Computed values

crystal & symmetry & case & theory & remark & result \\
\hline
Ba3B2N4 & P212121 & - & DFT-r2SCAN & - & vibrational free energy F$_{vib}$ at T = 50 K 74 meV/atom; vibrational free energy F$_{vib}$ at T = 100 K 71 meV/atom; vibrational free energy F$_{vib}$ at T = 200 K 55 meV/atom; vibrational free energy F$_{vib}$ at T = 298 K 31 meV/atom; vibrational free energy F$_{vib}$ at T = 600 K -78 meV/atom; vibrational free energy F$_{vib}$ at T = 1000 K -275 meV/atom \\
Zr$_6$Co$_{23}$ & Fm-3m, no. 225 & - & DFT-r2SCAN & - & root-mean-square displacement of Zr along one axis at 298 K 0.071 Å; root-mean-square displacement of Co along one axis at 298 K 0.067 Å \\
ZnScRhO4 & Imma & holes & HSE06+SOC & - & thermoelectric power at 300 K and a carrier density of 1e+18 cm⁻³ 587 uV/K; thermoelectric power at 300 K and a carrier density of 1e+19 cm⁻³ 390 uV/K; thermoelectric power at 300 K and a carrier density of 1e+20 cm⁻³ 205 uV/K; thermoelectric power at 300 K and a carrier density of 1e+21 cm⁻³ 84 uV/K \\
Ba$_3$Ge$_2$B$_6$O$_{16}$ & P-1, no. 2 & calculated at 300 K & DFT-r2SCAN & - & κ$_{lat}$ (a axis) 2.3 W m⁻¹ K⁻¹; lattice contribution to the b-axis thermal conductivity 1.2 W m⁻¹ K⁻¹; c-axis lattice thermal conductivity 2.2 W m⁻¹ K⁻¹ \\
MgHgS$_2$ & R3m, no. 160 & electron transport & HSE06+SOC & - & thermoelectric power at 300 K and a carrier density of 1e+18 cm⁻³ -266 uV/K; thermoelectric power at 300 K and a carrier density of 1e+19 cm⁻³ -102 uV/K; thermoelectric power at 300 K and a carrier density of 1e+20 cm⁻³ -27 uV/K \\
Ba$_4$P$_2$S & Fd-3m, no. 227 & - & r2SCAN and r2SCAN+rVV10 & - & static k value 9.8 \\
LaTiTaO$_6$ & Pna2$_1$, no. 33 & - & DFT-r2SCAN & - & upper-bound estimate of the polarization reversal barrier E$_b$ 51.5 meV/atom; upper bound on the polar well depth 51.5 meV/atom; ideal polarisation reversal field (upper limit) 785 MV/cm; nonpolar reference energy per atom above the polar state 51.5 meV/atom \\
Zn$_3$V$_2$O$_8$ & C2/c, no. 15 & - & DFT-r2SCAN & - & temperature derivative of the energy gap at 300 K -0.70 meV/K; band gap ZPR -505 meV; band gap renormalization at 300 K -626 meV; band gap shift ΔE$_g$ at 300 K relative to 0 K -121 meV; average electronic dielectric constant 4.10 \\
Sr$_3$Te$_2$S & P-3m1, no. 164 & holes & HSE06+SOC & - & thermoelectric power at 600 K and a carrier density of 1e+18 cm⁻³ 502 uV/K; thermoelectric power at 600 K and a carrier density of 1e+19 cm⁻³ 308 uV/K; thermoelectric power at 600 K and a carrier density of 1e+20 cm⁻³ 140 uV/K; thermoelectric power at 600 K and a carrier density of 1e+21 cm⁻³ 51 uV/K \\
ilmenite KSbO$_3$ & - & calculated at 600 K & DFT-r2SCAN & - & phonon frequency at which cumulative κ$_{lat}$ reaches 50% of the total 66 1/cm; phonon frequency at which cumulative κ$_{lat}$ reaches 90% of the total 246 1/cm \\
BaGe$_2$As$_2$ & P4$_2$mc, no. 105 & holes & r2SCAN+SOC & The undoped crystal's own electrons and holes change the coefficient by 10 μV/K or more up to 10¹⁸ per cm³ at 600 K and up to 10¹⁹ at 900 K, and the second set's often at heavier doping and lower temperature too. Those values hang on the gap, and on giving electrons and holes the same relaxation time. r2SCAN usually makes a gap too narrow. HSE06 gives these bands a gap of 0.69 eV & thermoelectric power at 600 K and a carrier density of 1e+18 cm⁻³ 280 uV/K; thermoelectric power at 600 K and a carrier density of 1e+19 cm⁻³ 236 uV/K; thermoelectric power at 600 K and a carrier density of 1e+20 cm⁻³ 89 uV/K \\
GeMoO$_4$ & I4$_1$md, no. 109 & - & r2SCAN+U & - & vibrational free energy F$_{vib}$ at T = 50 K 76 meV/atom; vibrational free energy F$_{vib}$ at T = 100 K 75 meV/atom; vibrational free energy F$_{vib}$ at T = 200 K 69 meV/atom; vibrational free energy F$_{vib}$ at T = 298 K 57 meV/atom; vibrational free energy F$_{vib}$ at T = 600 K -16 meV/atom; vibrational free energy F$_{vib}$ at T = 1000 K -166 meV/atom \\